Within ωB97M-V/SMD//B3LYP-D4, the combined attack of HF and H3O⁺ on a Zr(OH)3-OZr(OH)3 cluster representing ZrO2 with Zr–O bond rupture in aqueous medium (3 further explicit waters, etchant at 1 mol/L, its parts already together, a path on which the metal first binds the new group) (remark: this method missed its lab check; includes the metal's uptake of water; the metal may hold too few waters; forms with a further bridge, which can be much lower, were left out) is found to have an electronic complexation energy (reactant complex minus separated reactants) of -219.9 kJ mol⁻¹, an electronic energy of transition state 1 (zirconium–fluorine bond formation) referenced to the infinitely separated reactants of -186.2 kJ mol⁻¹, an electronic energy of the intermediate (bond intact, new non-water ligand on the metal) relative to separated reactants of -264.2 kJ mol⁻¹, a relative electronic energy of TS2 (Zr-O scission, separated reactants as zero) of -205.3 kJ mol⁻¹ and an electronic energy of the product complex relative to the isolated reactants of -216.6 kJ mol⁻¹.